DFT results

Crystal; Space group; Theory; Remark; Formation energy per atom [eV atom⁻¹]
HfTi4N4; I4/m; HSE06; doubtful: it includes the strain energy of another functional's geometry; -1.7
CaMg5La4; P4/mmm; PBEsol; -; -0.1